We ran SCAN on SrHN (No. 107) and found that its mean electron effective mass is 0.32 m_e.
When CdHgZn2Se4 (P3m1) is calculated with r²SCAN+D3(BJ)+SOC, the mean electron effective mass is 0.07 m_e.
We ran LDA on Sn2Ge2STe3 (No. 160) and found that its mean electron effective mass is 0.14 m_e.
When CsLaSeTe (No. 160) is calculated with r2SCAN, the mean electron effective mass is 0.57 m_e.
When AgPbTeF (No. 129) is calculated with LDA (remark: doubtful), the mean electron effective mass is 0.27 m_e.
When NaScBi2O6 (No. 146) is calculated with r2SCAN, the mean electron effective mass is 0.50 m_e.
We ran r2SCAN on AgInGa4S4Se4 (No. 111) and found that its mean electron effective mass is 0.20 m_e.
We ran LDA on Sc3In2AlN6 (No. 10) (remark: doubtful) and found that its mean electron effective mass is 0.27 m_e.
We ran r2SCAN on Mg3PBr3 (Pm) and found that its mean electron effective mass is 0.29 m_e.
When Ag2AlGaO4 (No. 164) (m/n superlattice, m = 1, n = 1) is calculated with r2SCAN, the mean electron effective mass is 0.41 m_e.
When BaBi (No. 189) is calculated with AK13, the mean electron effective mass is 0.20 m_e.
We ran AM05 on Cd2Zn2S3Se (No. 25) and found that its mean electron effective mass is 0.13 m_e.
When Zn2SiO4 (No. 55) is calculated with PBEsol, the mean electron effective mass is 0.28 m_e.
When Sb4Se3 (No. 62) is calculated with r²SCAN+D3(BJ), the mean electron effective mass is 0.51 m_e.
We ran r²SCAN+SOC on AuInTe2 (P1) and found that its mean electron effective mass is 0.40 m_e.
We ran PBEsol+D3(BJ) on CdZn4Se4Te (No. 44) and found that its mean electron effective mass is 0.09 m_e.